{"compound": "BaBi2O4", "space_group": "P63/mmc, hexagonal", "method": "r²SCANh", "computed band gap [eV]": 3.38}
{"compound": "C3H3PN2", "space_group": "Cm", "method": "HSE06", "computed least direct gap [eV]": 5.38}
{"compound": "NaBiTi2O6", "space_group": "Pmc21, orthorhombic", "expt.": "Na0.5Bi0.5TiO3 (alloy, rhombohedral perovskite, R3c): density = 6.01 g/cm³ (ceramic, X-ray density, powder XRD Rietveld)", "method": "r2SCAN", "density [g/cm³]": 6.07, "cohesive energy [eV/atom]": 5.63}
{"compound": "ordered Ba0.5Sr0.5HfO3", "space_group": "I-42m, tetragonal", "method": "r²SCAN+rVV10", "magnetic moment [μB per atom]": 0.00}
{"compound": "CdIn2Se4", "space_group": "P-42m, tetragonal", "method": "r2SCAN", "formation energy [eV per atom]": -0.73}
{"compound": "RbLuF4", "space_group": "P21/m, monoclinic", "method": "HSE06", "computed least direct gap [eV]": 9.04}
{"compound": "monoclinic ZrO2", "space_group": "P21/c", "method": "diffusion Monte Carlo on cohesion (with LDA's fixed nodes, against r²SCAN+rVV10)", "correction by diffusion Monte Carlo to the cohesive energy [eV per atom]": 0.04}
{"compound": "CuAuSn", "space_group": "I4/mmm, tetragonal", "method": "r2SCAN", "volume [Å³ per atom]": 18.1}
{"compound": "Rb2LiMoCl6", "space_group": "P-6m2", "method": "r²SCAN+U+rVV10", "density [g/cm³]": 3.11, "energy above competing phases [meV/atom]": 44}
{"compound": "TaSiAs", "space_group": "P4/nmm, tetragonal", "method": "PBE", "density [g/cm³]": 9.64, "energy above competing phases [meV/atom]": -35, "cohesive energy [eV/atom]": 5.73, "states at Fermi level [per eV per atom]": 0.26}
{"compound": "V6CoRh", "space_group": "Pm-3", "method": "r2SCAN", "density [g/cm³]": 7.55, "energy above competing phases [meV/atom]": 11, "cohesive energy [eV/atom]": 5.03, "states at Fermi level [per eV per atom]": 0.54}
{"compound": "AlPO4", "space_group": "C222, orthorhombic", "method": "r2SCAN", "remark": "without LO-TO splitting", "highest zone-center phonon [cm⁻¹]": 1256}
{"compound": "NaSnN", "space_group": "P63mc", "method": "derived from the RPA on formation and cohesion (on PBEsol's orbitals)", "formation energy per N atom by the RPA [eV]": -0.53}
{"compound": "Li3Sb", "space_group": "Fm-3m, cubic", "method": "derived from the RPA on formation and cohesion (on PBEsol's orbitals)", "formation energy per Li atom by the RPA [eV]": -0.97}
{"compound": "Pb2FeNbO6", "space_group": "C2/m, monoclinic", "method": "the learned potential PET-OMATPES, at its own relaxed structure and not DFT's", "volume in a learned potential, at its own relaxed structure [Å³ per atom]": 15.83, "formation energy in a learned potential, at its own relaxed structures [eV per atom]": -1.865, "energy above rivals in a learned potential, at its own relaxed structures [meV per atom]": 45}
{"compound": "LaTeI", "space_group": "Pnma", "method": "r²SCAN+rVV10", "volume [Å³ per atom]": 35.1}